First-principles data

Formula & Space group & System & Theory & Remark & Result \\
\hline
P/Li co-substituted rutile TiO$_2$ (3 P and 1 Li per 16 f.u., each replacing one Ti) & - & lowest in energy of the arrangements tried, relaxed to σ$_{ij}$ = 0, P1 space group, indexed on the ideal rutile cell with a ≤ b & PBEsol on r2SCAN+rVV10 geometries & not checked against measurements; the rutile cell can't hold a distortion that may lower it & site-averaged aa component of the P Born effective charge tensor 4.14 e; mean Born charge of phosphorus in the b direction 4.23 e; mean cc component of the Born effective charge tensor of P 4.93 e; site-averaged aa component of the O Born effective charge tensor -2.39 e; mean Born charge of oxygen in the b direction -2.42 e; mean cc component of the Born effective charge tensor of O -3.01 e \\
reaction Ir(MeCp)(cod)* → Ir(cod)* + (MeCp)* on Ir(111) precovered with 7.4 O per nm² & - & 1.61 nm² cell, cod: 1,5-cyclooctadiene & rev-vdW-DF2 & this method missed its lab check on clean surfaces' barriers; any barrier to entering the layer is left out; DFT didn't follow the whole path & transition-state energy relative to the gas-phase reactant 0.16 eV \\
reaction Rh(acac)(cod)* → Rh(cyclo[CH2CH2CHCHCH2CHCHCH])(acac)* + H* on Rh(100) & - & acac: acetylacetonate, cod: 1,5-cyclooctadiene & r2SCAN+rVV10//rev-vdW-DF2 & the same calculation in rev-vdW-DF2 missed its lab check & activation barrier relative to the adsorbed reactant 0.47 eV; transition-state energy relative to the gas-phase reactant -3.53 eV \\
single sulfur atom on the (0001) face of osmium & - & - & transition-state theory on r2SCAN+rVV10 & this method missed its lab check on barriers & hopping rate per path in the easiest direction at 25 °C 210 s⁻¹; hopping rate per path in the easiest direction at 100 °C 27000 s⁻¹; hopping rate per path in the easiest direction at 250 °C 6.9e+06 s⁻¹; hopping rate per path in the easiest direction at 400 °C 1.5e+08 s⁻¹ \\
monoclinic HfO$_2$ & No. 14 & $\mathrm{Y_{Hf}}$–$\mathrm{Ti_{Hf}}$ complex, most favourable atomic arrangement for each defect charge & r²SCAN & not checked against measurements & lowest principal value of the force dipole tensor at defect charge q = -1, Fermi level at the top of the valence band (positive when it dilates the crystal) -0.5 eV; second-largest principal value of the elastic dipole tensor P$_{ij}$ at q = -1 with the Fermi level at the valence band edge (positive sign for expansion) 3.4 eV; highest elastic dipole principal value for the defect with charge -1, Fermi level at the top of the valence band (expansion positive) 8.4 eV \\
amorphous Al$_2$O$_3$ surface with OH at an areal density of 7.2 nm⁻² & - & N atom (bonded to C and Ta; accepting an H bond from O) of intact adsorbed Ta(NtBu)(NEt2)3, adsorption density 0.45 nm⁻² & r2SCAN ΔSCF on r2SCAN+rVV10 geometries & not checked against measurements; one small patch, and a learned potential made the glass; the surface is metastable, as it has a lower form; at best metastable, as a reacted form is lower & core-level N 1s binding-energy shift (relative to N bonded to C and Ta in gaseous Ta(NtBu)(NEt2)3) -0.49 eV; initial-state part of the N 1s shift (relative to N bonded to C and Ta in gaseous Ta(NtBu)(NEt2)3) 0.16 eV; final-state (screening) part of the N 1s shift (relative to N bonded to C and Ta in gaseous Ta(NtBu)(NEt2)3) -0.65 eV \\
aqueous cleavage of the Si-O bond of Si(C(CH3)3)(OH)2-OSiH3 (a cluster model of a low-k film or a silane's monolayer) by acid hydrolysis with H3O⁺ & - & associative pathway, 3 additional explicit waters, etchant concentration 1 mol/L & ωB97M-V/SMD//B3LYP-D4 & this method missed its lab check; probably too high, as the hydronium must stay beside the bond & relative electronic energy of the pre-reactive complex (separated reactants set to zero) -41.2 kJ/mol; electronic energy of the first transition state (Si–O bond formation with 2 hydrogen transfers) with respect to the isolated reactants 27.8 kJ/mol; electronic energy ΔE of the addition intermediate referenced to the free reactants 23.5 kJ/mol; electronic energy of the second transition state (Si–O bond breaking) with respect to the isolated reactants 24.5 kJ/mol; E$_{el}$(product complex) − E$_{el}$(separated reactants) -21.6 kJ/mol \\
monoclinic Ga$_2$O$_3$ & - & $\mathrm{Ga_{i}}$–$\mathrm{C_{O}}$ complex, charge +3, at a 3-fold site of O, C1 symmetry, local vibrational mode: the only one found about its light atoms & r²SCAN & - & KE(defect C)/KE(mode) 0.83; kinetic energy fraction of the mode localized on a Ga neighbor at 1.89 Å from the defect C 0.05; fraction of the mode's kinetic energy on one O atom 1.55 Å from the defect C atom 0.03 \\
amorphous In-Ga-Zn oxide (In:Ga:Zn = 1:2:1) & - & O atom (bonded to 1 In and 2 Ga; to 2 Ga without the defect; 3.12 Å from the defect) at an O vacancy (charge +2; the missing O was bonded to 1 In and 2 Zn; nearest metals Zn at 2.0 Å, In at 2.0 Å, Zn at 2.1 Å, Ga at 3.5 Å and In at 3.7 Å) & HSE06 on r2SCAN geometries & such values missed their lab check; a learned potential made the glass; includes a lasting rearrangement of the glass & ¹⁷O quadrupolar coupling constant C_Q 4.79 MHz \\
monoclinic ZrO$_2$ & No. 14 & $\mathrm{N_{O}}$ defect, O site type: 3 × Zr at mean 2.09 Å, spin polarization 1 μB at q = +2 and 0 μB at q = +1, metastable minimum used for q = +1 & DD-r2SCAN & it has rearranged away from the named sites; one charge is never the lowest (negative U); such values missed their lab check & emission linewidth at 0 K for electron capture by the +2 charge state 0.45 eV \\
single W adatom on the Cu_0.75Co_0.25 top layer of Cu(100) & - & - & r2SCAN+rVV10 & this method missed its lab check on metal adatoms; the adatom is metastable, as it's lower once it enters or rearranges the surface; functionals disagree on its spin; the added element's arrangement is assumed & adatom adsorption energy, E$_{ads}$ = E(slab+atom) − E(slab) − E(atom) -4.026 eV \\
GeSe with an amorphous structure & - & reaction Ge-Ge + HF → Ge-F + H-Ge of one molecule with one Ge-Ge bond, for cleavage of one 2.59 Å bond chosen for its low TS energy, with attack on Ge bound to 2 Se and 1 Ge, the leaving-group Ge joined to 3 Se and 1 Ge at 107°, 116° and 122° to the cleaved bond & r2SCAN+rVV10 & this method missed its lab check on reaction energies; a learned potential made the glass & E(product) − E(empty glass) − E(free molecule) -0.26 eV \\
AlN(000-1) covered with H & - & reaction GeH4(g) + H* → GeH3* + H2(g) (exchange with a surface group; the molecule's Ge atom gives one of its own H atoms to the leaving group, and takes the surface's) at a surface N atom, 0.75 ML H (per top-layer atom), cell area 1.00 nm² & r2SCAN+rVV10 & - & d(Ge–N) of the new bond in the product 1.87 angstrom; d(Ge–H) of the new bond in the product 1.53 angstrom \\
gaseous SnMe(vinyl) & - & name: methyl(vinyl)tin & G0W0@ωB97X-D3(BJ)//ωB97X-D3(BJ) & not checked against measurements & binding energy of occupied level 8, counted from the highest, with levels of like energy grouped 18.7 eV; binding energy of occupied level 9, counted from the highest, with levels of like energy grouped 21.9 eV; binding energy of occupied level 10, counted from the highest, with levels of like energy grouped 23.9 eV \\
reaction CH$_2$* → CH* + H* on Al-terminated D023-ZrAl$_3$(110) & - & - & optB88-vdW//rev-vdW-DF2 & not checked against measurements & ΔE of reaction with adsorbates at infinite separation 0.40 eV \\
Pt adsorbed on free-standing monolayer 1T-ZrSe$_2$ & - & - & r2SCAN+rVV10 with spin–orbit coupling & depends on the cell's size; such values missed their lab check & E(+2/0) - E$_{VBM}$ -0.50 eV; E$_{CBM}$ - E(+2/0) 1.19 eV; Fermi-level position of the +2/0 charge-state transition, with the vacuum level as zero -6.33 eV; E(−1/−2) - E$_{VBM}$ 1.04 eV; E$_{CBM}$ - E(−1/−2) -0.35 eV; Fermi-level position of the -1/-2 charge-state transition, with the vacuum level as zero -4.80 eV \\